DFT results

* melilite-type Ca2O7Si2Zn: B3LYP (remark: of the electrons alone, at long wavelengths) refractive index n 1.66, linear birefringence 0.00805; vs measured: refractive index 1.6735 (at 589 nm, middle principal value)